Relaxed structures from a DFT study of Na on Zn's site at the perfect screw dislocation in ZnSe (F-43m)

They can include metastable forms and reference structures, such as a clean host or a free molecule. Learned potentials proposed many of the starting structures, and made any amorphous part.

The defect in the dipole's cell (NaSe288Zn287, charge +1), relaxed in r2SCAN:
576
Lattice="21.2817 -19.6264 2.0022 20.5827 19.6264 -2.0039 0 0 16.0278" pbc="T T T"
Zn 30.063 10.247 -0.949
Se 13.8 9.316 -0.83
Se 27.729 9.478 -0.759
Zn 16.115 10.134 -0.664
Se 16.11 12.593 -0.656
Se 25.417 6.191 -0.58
Se 20.766 9.388 -0.578
Zn 23.073 10.234 -0.606
Zn 25.382 13.525 -0.622
Se 18.465 6.084 -0.547
Zn 20.768 6.934 -0.518
Se 23.07 12.689 -0.542
Zn 18.419 13.427 -0.539
Zn 18.485 3.631 -0.37
Se 18.395 15.887 -0.38
Zn 20.696 16.739 -0.342
Se 20.568 19.188 -0.058
Se 27.739 -0.351 0.035
Zn 16.349 0.339 0.033
Zn 23.235 0.443 0.023
Zn 40.623 0.382 0.008
Se 14.086 -0.513 0.139
Zn 21.045 -2.876 0.307
Se 5.65 2.919 0.319
Se 25.73 -3.633 0.408
Zn 35.885 3.604 0.442
Zn 14.114 -2.93 0.53
Zn 28.049 -2.825 0.474
Zn 7.925 3.792 0.586
Se 33.596 2.72 0.656
Se 7.961 6.221 0.709
Se 30.391 -6.965 0.786
Zn 11.811 -6.162 0.913
Se 11.807 -3.727 0.936
Zn 31.249 6.947 0.917
Se 10.3 9.379 0.942
Se 32.765 -3.896 0.968
Zn 10.312 6.921 1.047
Se 31.237 9.399 1.014
Zn 32.746 -6.328 1.056
Se 9.474 -6.927 1.169
Se 28.907 6.22 1.189
Zn 12.641 10.118 1.157
Se 12.676 2.721 1.3
Zn 28.9 3.797 1.341
Se 14.974 6.037 1.323
Zn 26.558 10.28 1.268
Zn 14.95 13.393 1.346
Zn 35.053 -3.158 1.374
Zn 7.105 -2.851 1.441
Zn 17.284 6.876 1.436
Zn 24.244 6.993 1.428
Se 17.284 9.335 1.353
Se 24.247 9.444 1.39
Zn 19.591 10.18 1.422
Se 26.56 12.732 1.357
Zn 14.983 3.569 1.503
Se 21.944 6.14 1.493
Se 19.587 12.638 1.464
Zn 21.894 13.482 1.475
Se 4.775 -3.643 1.554
Se 26.613 2.912 1.587
Se 21.865 15.938 1.639
Se 34.81 -0.699 1.701
Se 19.675 2.829 1.664
Zn 21.964 3.69 1.666
Se 6.879 -0.377 1.836
Zn 2.274 0.434 1.932
Se 24.417 -0.387 2.048
Zn 12.789 0.282 2.047
Zn 19.791 0.389 2.006
Se 17.519 -0.476 2.06
Na 30.119 0.007 2.149
Zn 37.259 0.412 2.109
Zn 26.686 0.491 2.149
Se 19.981 -16.801 2.305
Zn 22.288 -15.94 2.28
Se 22.23 -3.683 2.328
Zn 17.577 -2.918 2.348
Zn 8.988 0.631 2.252
Zn 4.476 3.744 2.332
Se 22.283 -13.489 2.449
Zn 24.526 -2.831 2.377
Se 37.046 2.804 2.444
Zn 17.631 -12.728 2.517
Zn 24.588 -12.629 2.504
Zn 19.941 -9.432 2.531
Se 19.944 -6.981 2.501
Zn 22.248 -6.135 2.484
Se 15.284 -3.761 2.525
Se 15.318 -13.57 2.64
Se 17.633 -10.278 2.606
Se 24.606 -10.175 2.554
Se 26.952 -6.863 2.595
Zn 15.293 -6.201 2.632
Se 29.373 -3.519 2.566
Se 9.137 3.005 2.612
Zn 26.919 -9.327 2.674
Zn 29.281 -6.033 2.744
Zn 12.982 -9.444 2.815
Zn 32.332 3.616 2.785
Se 12.977 -7 2.885
Se 32.422 6.079 2.868
Zn 31.832 -3.058 3.009
Zn 10.655 -2.849 2.969
Se 32.78 -0.642 2.985
Zn 30.063 10.244 3.05
Se 33.922 -7.057 3.104
Se 30.103 2.757 3.14
Se 11.48 6.079 3.096
Zn 8.306 -6.086 3.21
Se 10.782 -0.45 3.214
Zn 11.524 3.618 3.211
Zn 27.732 7.017 3.221
Se 13.803 9.316 3.19
Se 27.733 9.462 3.243
Zn 13.813 6.859 3.298
Zn 16.118 10.135 3.344
Se 8.308 -3.624 3.385
Se 25.425 6.186 3.419
Se 20.765 9.391 3.428
Zn 23.072 10.237 3.401
Se 16.118 12.592 3.353
Zn 25.38 13.527 3.384
Se 36.206 -3.772 3.455
Se 18.465 6.086 3.459
Zn 20.767 6.936 3.487
Se 23.068 12.693 3.465
Zn 18.423 13.435 3.474
Zn 38.511 -2.948 3.638
Zn 3.588 -2.846 3.59
Se 16.192 2.774 3.559
Zn 18.485 3.632 3.636
Zn 25.432 3.74 3.574
Se 18.395 15.891 3.631
Se 23.146 2.877 3.682
Zn 20.694 16.746 3.665
Se 3.447 -0.394 3.899
Zn 5.707 0.5 3.887
Se 20.599 19.195 3.95
Se 38.425 -0.495 4
Se 20.961 -0.432 4.032
Zn 16.348 0.34 4.041
Zn 23.234 0.436 4.011
Zn 40.716 0.392 3.981
Se 14.085 -0.513 4.147
Se 28.018 -0.321 4.077
Se 23.47 -16.752 4.257
Zn 18.803 -15.987 4.34
Zn 21.047 -2.878 4.31
Se 5.654 2.923 4.321
Se 18.753 -3.729 4.36
Se 25.742 -3.643 4.39
Se 18.797 -13.539 4.505
Se 25.759 -13.439 4.507
Zn 21.109 -12.687 4.462
Se 21.116 -10.235 4.529
Zn 23.423 -9.386 4.549
Se 23.434 -6.932 4.496
Zn 18.77 -6.176 4.502
Zn 14.113 -2.93 4.537
Zn 28.023 -2.727 4.458
Zn 35.898 3.621 4.54
Zn 16.463 -9.461 4.624
Se 16.464 -7.015 4.624
Zn 25.744 -6.094 4.571
Zn 7.928 3.798 4.59
Zn 14.154 -12.731 4.677
Zn 28.065 -12.602 4.692
Se 28.077 -10.155 4.697
Se 7.963 6.227 4.713
Se 14.148 -10.281 4.79
Se 30.414 -6.933 4.79
Se 33.541 2.893 4.797
Zn 30.41 -9.398 4.905
Zn 11.809 -6.163 4.918
Se 11.805 -3.728 4.943
Zn 31.236 6.944 4.9
Se 10.3 9.39 4.944
Zn 33.345 0.499 5.028
Se 31.232 9.399 5.015
Zn 32.761 -6.267 5.095
Se 32.81 -3.819 5.109
Zn 28.937 3.688 5.108
Zn 10.312 6.931 5.05
Se 9.473 -6.93 5.173
Se 28.919 6.152 5.167
Zn 12.637 10.134 5.17
Se 12.676 2.721 5.307
Se 14.975 6.037 5.333
Zn 26.561 10.275 5.265
Zn 7.103 -2.85 5.447
Zn 17.284 6.877 5.443
Zn 24.247 6.989 5.422
Se 17.285 9.336 5.36
Se 24.249 9.441 5.392
Zn 19.592 10.182 5.43
Se 26.561 12.728 5.36
Zn 14.963 13.385 5.358
Zn 35.085 -2.94 5.493
Zn 14.982 3.57 5.511
Se 21.946 6.14 5.497
Se 19.588 12.64 5.474
Zn 21.894 13.486 5.483
Se 4.773 -3.641 5.561
Se 26.63 2.91 5.565
Se 21.863 15.942 5.65
Se 19.676 2.829 5.667
Zn 21.965 3.69 5.661
Se 6.878 -0.374 5.842
Zn 2.297 0.439 5.939
Zn 26.683 0.466 5.92
Se 24.417 -0.394 6.036
Zn 19.795 0.389 6.008
Se 35.175 -0.557 6.125
Se 17.522 -0.475 6.065
Zn 12.787 0.282 6.054
Zn 37.373 0.401 6.063
Se 20.004 -16.795 6.302
Zn 22.304 -15.931 6.281
Se 22.237 -3.682 6.33
Zn 8.987 0.633 6.257
Zn 4.485 3.747 6.338
Zn 17.577 -2.918 6.353
Zn 24.54 -2.838 6.353
Se 22.287 -13.484 6.454
Zn 17.634 -12.719 6.531
Zn 24.591 -12.631 6.51
Zn 19.945 -9.428 6.536
Se 19.947 -6.978 6.505
Zn 22.252 -6.133 6.485
Se 15.284 -3.76 6.531
Se 29.258 -3.609 6.544
Se 37.139 2.814 6.455
Se 17.636 -10.27 6.613
Se 24.6 -10.181 6.56
Se 26.925 -6.889 6.601
Zn 15.293 -6.2 6.637
Se 9.137 3.008 6.617
Se 15.318 -13.551 6.66
Zn 26.911 -9.344 6.682
Zn 12.978 -9.444 6.819
Zn 29.247 -6.076 6.752
Se 31.818 -0.445 6.839
Se 12.976 -6.999 6.89
Zn 32.423 3.756 6.856
Se 32.404 6.182 6.907
Zn 31.583 -2.912 7.002
Zn 10.653 -2.849 6.975
Se 33.928 -7.041 7.125
Se 11.48 6.082 7.1
Zn 30.06 10.245 7.051
Zn 8.306 -6.085 7.214
Se 10.78 -0.45 7.22
Se 30.055 3.061 7.232
Zn 11.524 3.62 7.216
Zn 27.739 6.995 7.185
Se 13.803 9.32 7.196
Se 27.736 9.447 7.235
Zn 13.812 6.863 7.305
Se 8.306 -3.623 7.391
Se 25.428 6.181 7.415
Se 20.767 9.391 7.434
Zn 16.121 10.131 7.354
Zn 23.073 10.237 7.403
Se 16.123 12.585 7.369
Zn 25.381 13.528 7.386
Se 36.243 -3.796 7.49
Zn 29.877 0.713 7.476
Zn 25.435 3.737 7.542
Se 18.467 6.083 7.463
Zn 20.768 6.936 7.49
Se 23.07 12.692 7.471
Zn 18.424 13.434 7.486
Zn 3.585 -2.843 7.599
Se 16.192 2.772 7.564
Zn 18.485 3.63 7.639
Zn 38.526 -2.925 7.662
Se 23.15 2.878 7.678
Se 18.401 15.888 7.652
Zn 20.696 16.746 7.681
Se 3.452 -0.392 7.915
Zn 5.712 0.501 7.898
Se 38.504 -0.48 8.014
Se 20.969 -0.43 8.034
Zn 16.347 0.338 8.045
Zn 23.244 0.44 8
Zn 40.766 0.401 8.006
Se 20.613 19.193 7.985
Se 27.854 -0.37 8.053
Se 14.084 -0.513 8.152
Zn 33.786 0.317 8.153
Se 23.481 -16.747 8.261
Zn 18.857 -15.957 8.347
Zn 21.051 -2.875 8.309
Se 5.657 2.924 8.329
Se 18.757 -3.724 8.365
Se 25.73 -3.632 8.401
Se 18.819 -13.515 8.512
Se 25.765 -13.437 8.513
Zn 21.126 -12.671 8.47
Se 21.121 -10.222 8.536
Se 23.43 -6.927 8.503
Zn 18.774 -6.171 8.506
Zn 14.113 -2.93 8.543
Zn 28.055 -2.839 8.491
Zn 35.917 3.616 8.507
Zn 16.471 -9.45 8.631
Zn 23.428 -9.379 8.556
Se 16.468 -7.005 8.63
Zn 25.739 -6.09 8.577
Zn 7.93 3.796 8.598
Zn 14.162 -12.7 8.697
Zn 28.07 -12.602 8.7
Se 28.081 -10.156 8.705
Se 33.605 2.762 8.712
Se 7.966 6.225 8.721
Se 14.153 -10.256 8.8
Se 30.411 -6.933 8.795
Zn 30.415 -9.395 8.913
Zn 11.809 -6.162 8.923
Se 11.805 -3.727 8.948
Zn 31.231 6.998 8.946
Se 10.302 9.388 8.95
Se 31.23 9.438 9.037
Zn 32.741 -6.176 9.072
Se 32.743 -3.723 9.051
Zn 10.315 6.929 9.057
Se 9.472 -6.929 9.177
Se 28.894 6.249 9.206
Zn 12.631 10.158 9.163
Se 12.675 2.722 9.313
Zn 28.836 3.827 9.264
Se 14.977 6.032 9.336
Zn 26.563 10.274 9.256
Zn 17.288 6.868 9.45
Zn 24.247 6.989 9.419
Se 17.292 9.325 9.365
Se 24.251 9.44 9.394
Zn 19.596 10.178 9.438
Se 26.563 12.728 9.36
Zn 14.945 13.396 9.354
Zn 35.056 -2.95 9.468
Zn 7.101 -2.85 9.455
Zn 14.983 3.566 9.517
Se 21.947 6.14 9.5
Se 19.594 12.635 9.484
Zn 21.898 13.483 9.492
Se 4.771 -3.64 9.568
Se 26.586 2.933 9.586
Se 19.676 2.829 9.671
Zn 21.963 3.69 9.658
Se 21.865 15.938 9.663
Se 6.871 -0.376 9.858
Se 35.061 -0.538 9.991
Se 24.408 -0.39 10.042
Zn 2.305 0.438 9.961
Zn 19.79 0.388 10.006
Zn 37.313 0.36 10.015
Zn 26.656 0.515 9.995
Se 17.519 -0.475 10.07
Zn 12.788 0.283 10.06
Se 20.034 -16.785 10.313
Zn 22.325 -15.923 10.291
Se 22.227 -3.682 10.337
Zn 8.982 0.631 10.272
Zn 4.489 3.746 10.348
Zn 17.58 -2.917 10.359
Zn 24.524 -2.839 10.365
Se 37.134 2.792 10.44
Se 22.296 -13.478 10.462
Zn 17.639 -12.718 10.537
Zn 24.598 -12.63 10.517
Zn 19.945 -9.427 10.544
Se 19.944 -6.976 10.513
Zn 22.248 -6.134 10.493
Se 15.287 -3.756 10.538
Se 17.636 -10.268 10.62
Se 24.599 -10.181 10.567
Se 26.912 -6.896 10.608
Zn 15.297 -6.195 10.645
Se 29.239 -3.632 10.571
Se 9.134 3.005 10.627
Se 15.325 -13.555 10.661
Zn 26.909 -9.35 10.688
Zn 12.983 -9.429 10.832
Zn 29.236 -6.101 10.758
Zn 32.44 3.669 10.78
Se 12.979 -6.987 10.899
Se 31.714 -0.46 10.864
Se 32.411 6.119 10.887
Zn 31.558 -2.864 11.017
Zn 10.655 -2.848 10.981
Se 33.907 -7.012 11.102
Se 11.478 6.079 11.108
Zn 30.059 10.264 11.075
Zn 8.307 -6.086 11.22
Se 10.781 -0.449 11.227
Se 30.05 3.045 11.247
Zn 11.522 3.618 11.224
Zn 27.705 7.057 11.221
Se 13.803 9.314 11.183
Zn 13.811 6.858 11.304
Se 27.725 9.493 11.253
Se 8.308 -3.623 11.397
Se 25.413 6.199 11.429
Se 20.771 9.386 11.442
Zn 16.121 10.121 11.352
Zn 23.078 10.231 11.411
Se 16.125 12.574 11.351
Zn 25.386 13.521 11.392
Se 36.213 -3.781 11.48
Se 18.469 6.082 11.474
Zn 20.772 6.931 11.499
Se 23.074 12.686 11.478
Zn 18.422 13.434 11.488
Zn 3.586 -2.845 11.61
Zn 29.857 0.693 11.593
Se 16.195 2.772 11.572
Zn 18.489 3.629 11.649
Zn 25.398 3.759 11.575
Zn 38.503 -2.925 11.662
Se 23.128 2.879 11.688
Se 18.392 15.892 11.65
Zn 20.688 16.746 11.685
Se 3.44 -0.396 11.943
Zn 5.7 0.498 11.915
Se 38.437 -0.479 12.01
Se 20.949 -0.434 12.038
Zn 33.713 0.336 11.963
Zn 23.214 0.441 12.001
Zn 40.716 0.392 12.01
Se 20.547 19.191 12.008
Se 27.801 -0.365 12.091
Zn 16.351 0.339 12.054
Se 14.087 -0.511 12.16
Se 23.487 -16.747 12.275
Zn 18.848 -15.971 12.344
Zn 21.048 -2.879 12.323
Se 5.651 2.92 12.343
Se 18.754 -3.728 12.375
Se 25.704 -3.641 12.414
Se 18.817 -13.525 12.517
Se 25.765 -13.439 12.522
Zn 21.122 -12.676 12.475
Se 21.116 -10.227 12.543
Se 23.421 -6.932 12.512
Zn 18.772 -6.175 12.516
Zn 28.017 -2.848 12.494
Zn 35.919 3.609 12.479
Zn 16.468 -9.456 12.639
Zn 23.422 -9.385 12.563
Se 16.466 -7.01 12.638
Zn 25.728 -6.102 12.585
Zn 14.116 -2.927 12.551
Zn 7.925 3.792 12.608
Zn 14.158 -12.715 12.694
Zn 28.07 -12.607 12.707
Se 28.077 -10.162 12.712
Se 33.608 2.75 12.677
Se 7.96 6.22 12.731
Se 14.149 -10.268 12.805
Se 30.405 -6.951 12.801
Zn 30.413 -9.411 12.922
Zn 11.813 -6.156 12.934
Zn 31.247 6.967 12.934
Se 11.807 -3.722 12.957
Se 32.722 -3.741 13.049
Se 10.295 9.378 12.962
Se 31.235 9.416 13.037
Zn 32.734 -6.197 13.075
Zn 10.31 6.92 13.067
Se 9.473 -6.914 13.191
Zn 28.819 3.874 13.247
Se 28.888 6.282 13.206
Zn 12.635 10.117 13.16
Se 12.676 2.722 13.32
Se 14.975 6.036 13.341
Zn 26.557 10.284 13.286
Zn 14.951 13.349 13.339
Zn 24.243 6.991 13.446
Se 17.285 9.333 13.375
Se 24.249 9.441 13.41
Zn 19.594 10.175 13.442
Se 26.562 12.735 13.377
Zn 35.017 -2.956 13.456
Zn 7.105 -2.853 13.461
Zn 14.983 3.569 13.523
Se 21.945 6.138 13.514
Zn 17.286 6.874 13.457
Se 19.591 12.634 13.485
Zn 21.898 13.479 13.495
Se 4.777 -3.647 13.574
Se 26.575 2.955 13.595
Se 19.676 2.827 13.685
Zn 21.963 3.689 13.684
Se 21.866 15.935 13.661
Se 34.957 -0.517 13.868
Se 6.878 -0.379 13.862
Se 24.351 -0.398 14.049
Zn 2.256 0.431 13.978
Zn 19.797 0.387 14.026
Zn 37.228 0.366 13.999
Zn 26.561 0.541 13.998
Se 17.523 -0.475 14.081
Zn 12.79 0.284 14.068
Se 20.019 -16.792 14.319
Zn 22.312 -15.931 14.296
Zn 8.986 0.631 14.277
Se 22.226 -3.685 14.352
Zn 17.578 -2.918 14.368
Zn 24.526 -2.844 14.393
Se 37.11 2.792 14.438
Zn 4.472 3.738 14.358
Se 22.289 -13.485 14.469
Zn 17.636 -12.722 14.538
Zn 24.59 -12.638 14.524
Se 19.943 -6.98 14.523
Zn 22.247 -6.136 14.506
Se 15.286 -3.758 14.545
Se 17.635 -10.273 14.627
Se 24.59 -10.189 14.574
Zn 19.944 -9.43 14.552
Se 26.897 -6.911 14.616
Se 29.203 -3.671 14.565
Se 9.136 3.005 14.635
Se 15.323 -13.562 14.66
Zn 26.9 -9.363 14.693
Zn 15.296 -6.198 14.653
Zn 12.983 -9.436 14.837
Zn 29.221 -6.139 14.762
Zn 32.458 3.646 14.758
Se 12.978 -6.993 14.907
Se 32.415 6.099 14.888
Zn 31.521 -2.969 15.003
Zn 10.657 -2.847 14.99
Se 33.916 -7.06 15.087
Se 11.479 6.077 15.116
Zn 8.307 -6.082 15.234
Se 10.784 -0.448 15.236
Se 30.05 3.079 15.193
Zn 11.524 3.617 15.232
Zn 29.689 0.762 15.258
Zn 13.812 6.859 15.315
Zn 27.714 7.037 15.254
Se 36.239 -3.823 15.415
Se 8.31 -3.621 15.407
Se 31.549 -0.599 15.441
Zn 3.588 -2.851 15.611
Se 16.192 2.773 15.579
Zn 25.421 3.749 15.627
Zn 38.506 -2.936 15.669
Se 23.141 2.879 15.707
Zn 33.703 0.399 15.794
Se 3.444 -0.4 15.931
Zn 5.704 0.497 15.912
Se 38.284 -0.484 16.05
Se 20.962 -0.431 16.059
Se 23.466 -16.754 16.286
Zn 18.831 -15.976 16.345
Se 18.752 -3.728 16.383
Se 18.81 -13.53 16.522
Se 25.754 -13.445 16.531
Zn 21.117 -12.68 16.482
Se 23.431 -6.929 16.522
Zn 18.77 -6.176 16.524
Se 21.118 -10.23 16.552
Zn 16.466 -9.461 16.645
Zn 23.425 -9.383 16.573
Se 16.465 -7.014 16.646
Zn 25.739 -6.092 16.602
Zn 14.157 -12.724 16.695
Zn 28.06 -12.615 16.717
Se 28.067 -10.17 16.72
Se 14.149 -10.276 16.811
Zn 30.399 -9.425 16.935
